First-principles data

We ran r2SCAN+rVV10 on an S atom (in CH3OS; bonded to O and C, and to 2 Mo of the surface) of reacted MeSO3H (split into CH3OS (on Mo), O (on Mo) and OH (on Mo)) on bare (110)-oriented molybdenum surface (at a coverage of 0.89/nm²) (remark: other products may be lower) and found that its S-O bond distance is 1.60 Å, its S-C bond distance is 1.80 Å, its length of the shortest bond from sulfur to surface molybdenum is 2.37 Å, its max. S-Mo bond length (adsorbate-substrate) is 2.40 Å and its vertical distance above the highest heavy atom of the adsorbate-free surface is 1.9 Å.
We ran r2SCAN+rVV10 on an S atom (bonded to O and Cl, and to Al of the surface) of intact adsorbed SOCl2 on pristine RuAl(110) (at a coverage of 1.00/nm²) (remark: partly dissociated, with a bond stretched by over 18%; at best metastable, as a reacted form is lower) and found that its S-O bond distance is 1.54 Å, its S-Cl bond distance is 2.42 Å, its interatomic distance of the S-Al bond (adsorbate to substrate) is 2.57 Å and its vertical distance above the highest heavy atom of the adsorbate-free surface is 2.5 Å.
When an S atom (in CH3O2S; bonded to 2 O and C, and to W of the surface) of reacted MeSO3H (split into CH3O2S (on W) and OH (on W)) on bare W(110) (coverage 0.88 per nm²) is calculated with r2SCAN+rVV10 (remark: other products may be lower), the S-O bond distance is 1.54 Å, the S-C bond distance is 1.78 Å, the interatomic distance of the S-W bond (adsorbate to substrate) is 2.40 Å and the vertical distance above the highest heavy atom of the adsorbate-free surface is 2.1 Å.
We ran r2SCAN+rVV10 on an S atom (bonded to O and Si of the surface) of adsorbed atomic S on α-cristobalite SiO2(101) slab with single (Q3) silanols at a coverage of 4.9 nm⁻² (at a coverage of 0.61/nm²) (remark: at best metastable, as a reacted form is lower; a bond of the surface opens) and found that its interatomic distance of the S-O bond (adsorbate to substrate) is 1.67 Å, its interatomic distance of the S-Si bond (adsorbate to substrate) is 2.11 Å and its vertical distance above the highest heavy atom of the adsorbate-free surface is -0.1 Å.
When an S atom (in OS; bonded to O, and to Co and Si of the surface) of reacted SOCl2 (split into OS (on Co and Si) and 2 × Cl (on Co and Si)) on adsorbate-free (111) surface of CoSi2 with Si/Co/Si as its top three atomic layers (at a coverage of 0.91/nm²) is calculated with r2SCAN+rVV10 (remark: other products may be lower), the S-O bond distance is 1.68 Å, the interatomic distance of the S-Co bond (adsorbate to substrate) is 2.17 Å, the interatomic distance of the S-Si bond (adsorbate to substrate) is 2.35 Å and the vertical distance above the highest heavy atom of the adsorbate-free surface is 1.5 Å.